PBEsol ΔSCF on r2SCAN geometries predicts that the (N$_{\mathrm{O}}$–H$_{\mathrm{i}}$) defect complex in monoclinic ZrO$_{2}$ (charge +2, on the O site with 3 Zr at 2.05 to 2.16 Å, atom: Zr with 6 O at 2.10 to 2.23 Å and 1 N at 2.30 Å, 2.3 Å from the defect) (remark: such values missed their lab check, which had only other elements) has a Zr 3d core-level binding energy shift from the defect-free crystal of 0.28 eV.